Simulation summary

MACE-MPA-0 (machine-learned potential) run on K3MoO3F3 [R3] finished: Hill shear modulus = 13.78 GPa, Hill Young's modulus E_H = 34.79 GPa, elastic constant C11 = 48.25 GPa, elastic constant C12 = 19.82 GPa, elastic constant C13 = 14.26 GPa, elastic constant C33 = 32.46 GPa
HSE06 hybrid DFT run on Mn4Be3Si3O12Se [P-43n, no. 218] (remark: not the ground state) finished: Hill shear modulus = 48.33 GPa, Hill Young's modulus E_H = 128.2 GPa, elastic constant C11 = 174.6 GPa, elastic constant C12 = 96.74 GPa, elastic constant C44 = 55.86 GPa, largest atomic spin magnetic moment = 4.333 μB